First-principles data

crystal & space group & system & functional & remark & result \\
\hline
alpha-quartz SiO2 & P3221 & Mg on Si's site next to N on O's site, charge -1, spin 1, about C1 symmetry, nucleus: Mg with 3 O at 1.84 to 1.86 Å and 1 N at 2.12 Å, part of the defect, 2.12 Å from the atom with the most spin & PBEsol on HSE06 geometries & - & ²⁵Mg quadrupolar coupling constant C$_Q$ 20.0 MHz; ∫(ρ↑ − ρ↓) dV over the atom's Voronoi cell 0.002 electrons \\
CH$_3$CHCH adsorbed on Ru/Si-terminated CsCl-type RuSi(110) & - & - & rev-vdW-DF2 & - & smallest bond length between C of the adsorbate and Si of the surface 1.86 Å; smallest bond length between C of the adsorbate and Ru of the surface 2.22 Å; smallest bond length between H of the adsorbate and Ru of the surface 1.94 Å; length of the longest C-H bond within the adsorbed species 1.16 Å; longest C-C bond length in the adsorbate 1.51 Å \\
GaN & P6$_3$mc & wurtzite-type, sheared along [11$\bar{2}$$\bar{3}$] on (11$\bar{2}$2) with the remaining stresses relaxed to zero & RPBE & - & true shear stress τ at γ = 1.4% 1.60 GPa; true shear stress τ at γ = 3.5% 4.00 GPa; true shear stress τ at γ = 7% 7.93 GPa; true shear stress τ at γ = 10.5% 11.6 GPa; true shear stress τ at γ = 14% 14.9 GPa; true shear stress τ at γ = 17.5% 17.6 GPa \\
Si & Fd-3m & recoiling Si atom, bonded to 4 Si, 144-atom cell at 0 K, kicked about 3° off [-3-1-1], 57° from pointing at a bonded neighbour, on a line that passes 0.2 Å from the Si atom 4.5 Å ahead, one trajectory after a recoil of 22.6 eV & r2SCAN molecular dynamics & from the last frame, without relaxing & final number of silicon vacancies (V_Si) 1; total number of atoms left in interstitial, off-lattice or antisite positions 2; number of replacement atoms (excluding antisites) 1; final displacement of the primary knock-on atom 4.3 Å \\
Mo (110), bare & - & reaction MoCp2H2 → MoH(C5H5)2* + H* (MoCp2H2 = bis(cyclopentadienyl)dihydridomolybdenum) at a full inhibitor layer of acetylacetone (enol) (bound by Hacac → C5H7O2* + ½ H2; 3.3 per nm²), A = 1.54 nm², P = 10 Pa & transition-state theory on r2SCAN+rVV10 & not checked against measurements; a structure isn't fully relaxed; from a constrained structure, not a true saddle; the final products' energy is unknown; the top may be a constrained point on the way into the layer; with estimated vibrations & base-10 logarithm of the per-site net rate in s⁻¹ at 150 °C, assuming no competing reactions -64.4; base-10 logarithm of the per-site net rate in s⁻¹ at 250 °C, assuming no competing reactions -52.4; base-10 logarithm of the per-site net rate in s⁻¹ at 350 °C, assuming no competing reactions -44.1 \\
gaseous AlFCl2 & - & - & r2SCAN+rVV10 & - & association energy of two monomers per dimer, negative if bound -2.11 eV \\
intact O$_2$ molecule in the interstitial space of amorphous In–Ga–Zn oxide (In/Ga/Zn = 5/1/3) & - & for E$_F$ at the CB minimum and a reservoir of O$_2$ gas, at the edge of a void where it settles at charge 0 as triplet O$_2$, one O having zero metal coordination and its partner attached to In at 2.59 Å & DD-PBE0 & a learned potential made the glass; not checked against measurements, and a related check on crystals missed; without dispersion; one site in one model & formation energy in charge state 0 0.66 eV; formation energy in charge state -1 -0.07 eV; formation energy in charge state -2 -0.22 eV \\
monoclinic HfO$_2$ & P2$_1$/c & point defect V$_{Hf}$, charge -3, spin 1/2, about C1 symmetry, nucleus: Hf with 7 O at 2.05 to 2.25 Å, 4.05 Å from the atom with the most spin & r2SCAN on HSE06 geometries & this charge is never the stable one & ∫(ρ↑ − ρ↓) dV over the atom's Voronoi cell 0.007 electrons \\